DFT results

1. dissociation of adsorbed CH3OH into adsorbed CH2OH and H on Ru(0001) with 1.3 preadsorbed ethylbenzene molecules per nm², 1.59 nm² cell, PhEt: ethylbenzene: r²SCAN+rVV10//rev-vdW-DF2 (remark: the same calculation in rev-vdW-DF2 missed its lab check on clean surfaces' barriers; the clean surface's cell may differ in width) transition-state energy relative to that on the clean surface, both referenced to the gas phase 0.26 eV
2. O2 dissociation (O2* → 2 O*) on Ir(111) with 3.1 preadsorbed acac ligands per nm², 1.61 nm² cell, acac: acetylacetonate: rev-vdW-DF2 (remark: this method missed its lab check on clean surfaces' barriers; the layer has a lower arrangement that the search missed; the barrier may be far too high, as the path may not begin at the reactant's lowest pose; counts from the reactant's rearranged layer; the top may be too high, as its layer is in a higher form than the reactant's; the search may have missed a lower arrangement of the layer; the clean surface's cell may differ in width) transition-state energy relative to that on the clean surface, both referenced to the gas phase 0.38 eV
3. HCOOH(ads) → HCO(ads) + OH(ads) on F-covered Mo(110), initial F coverage 10.7 atoms nm⁻², periodic surface cell of 1.12 square nanometres: r²SCAN+rVV10//rev-vdW-DF2 (remark: the same calculation in rev-vdW-DF2 missed its lab check on clean surfaces' barriers; the layer has a lower arrangement that the search missed; the barrier may be too high, as the path starts above the reactants' lowest state; the layer rearranges into a higher form than its reference, and a lower one may exist) transition-state energy relative to that on the clean surface, both referenced to the gas phase 0.47 eV
4. reaction Rh(cod)(Cp)* + O* → Rh(cyclo[CCHCHCHCH])(cod)* + OH* on Rh(111) precovered with 5.1 O per nm², 1.57 nm² cell, cod: 1,5-cyclooctadiene: RPBE//rev-vdW-DF2 (remark: the barrier may be too high, as the path starts above the reactants' lowest state; a lower path, on which other bonds change too, may exist; the clean surface's cell may differ in width) transition-state energy relative to that on the clean surface, both referenced to the gas phase 0.65 eV
5. surface reaction SiH3Cl(ads) → SiH2Cl(ads) + H(ads) on Ni/Si-terminated NiSi(111) with 2.6 Si adatoms per nm², periodic surface cell of 1.16 square nanometres: RPBE//rev-vdW-DF2 (remark: the clean surface's value is doubtful; it binds differently on the clean surface) transition-state energy relative to that on the clean surface, both referenced to the gas phase 0.22 eV
6. the reaction NH2* → NH* + H* on Si-terminated tetragonal MoSi2(112) precovered with 16.9 Si per nm², 1.24 nm² cell: r²SCAN+rVV10//rev-vdW-DF2 (remark: the same calculation in rev-vdW-DF2 missed its lab check on clean surfaces' barriers; the layer has a lower arrangement that the search missed; the surface itself rearranges; the layer rearranges into a lower form than its reference) transition-state energy relative to that on the clean surface, both referenced to the gas phase -0.54 eV
7. reaction Cu(iPr-amd)* → Cu(CH3CH(CH2)NC(CH3)NCH(CH3)CH3)* + H* on Al-terminated θ-CuAl2(001) precovered with 15.9 Al per nm², 1.83 nm² cell, iPr-amd: N,N'-diisopropylacetamidinate: optB88-vdW//rev-vdW-DF2 (remark: the same calculation in rev-vdW-DF2 missed its lab check on clean surfaces' barriers; the clean surface was searched harder than the layer) transition-state energy relative to that on the clean surface, both referenced to the gas phase 0.30 eV
8. the reaction SiCl* + H* → HCl* + Si* on Co/Si-terminated CoSi(100) precovered with 16.2 Si per nm², 1.17 nm² cell: rev-vdW-DF2 (remark: this method missed its lab check on clean surfaces' barriers; the barrier may be far too high, as the path may not begin at the reactant's lowest pose; the surface itself rearranges; the layer rearranges into a lower form than its reference; the layer is metastable; it binds differently on the clean surface) transition-state energy relative to that on the clean surface, both referenced to the gas phase 0.37 eV